Computed values

## Se₅TeTl₄ in I4/m
r2SCAN+rVV10 results
heat of formation: -0.27 eV/atom

## MgAu2O4 in I41/amd, (001) surface
r2SCAN+U+rVV10 results
surface energy per unit area: 0.73 J/m²

## (210)-oriented FeMoSi surface in Pnma
r2SCAN results
surface energy per unit area: 2.10 J/m²

## NiScSn in Pnma
r2SCAN+rVV10 results
bulk modulus B: 113 GPa

## (001)-oriented BiRbTe₃Zn surface in Cmcm
r2SCAN+rVV10 results
surface energy per unit area: 0.36 J/m²

## O₇Si₂SrTi in Cmcm
r2SCAN results
atomic volume: 12.5 Å3/atom

## Al₂Bi₆Ca₅ in Pbam
r2SCAN+rVV10, for its lowest face results
surface energy: 0.53 J/m²
work function Φ: 3.77 eV

## LiN₃Zr₂ in Cmcm
r2SCAN results
heat of formation: -1.60 eV/atom